Simulation summary

Crystal  Symmetry  System  Theory  Adsorption energy of intact H2 (r²SCAN) [eV]
stannite CuGaS4Zn2  -  (102) slab  r2SCAN  -0.07
GeS2Y3  Immm  (103) slab  r2SCAN  -0.21
Sc2Co5B4  Fmmm  (010) surface  r2SCAN  -0.18
orthorhombic gadolinium aluminate  -  (121) slab  r2SCAN  -0.09
Nb2STe2  P21/m  (010) slab  r2SCAN  -0.37
AlHo2Si2  Immm  (121) slab  r2SCAN  -0.23
AsSiTa  P4/nmm  (100) slab  r2SCAN  -0.45
ZrPdGe  Pnma  (210) surface  r2SCAN  -0.33
Zr5Al  Cmmm  (010) surface  r2SCAN  -0.54
CeGeSi  I41md  (105) surface  r2SCAN  -0.45
Pd5Si2  C2/c  (111) slab  r2SCAN  -0.44
LuMoO4Cl  P-1  (001) surface  r2SCAN  -0.16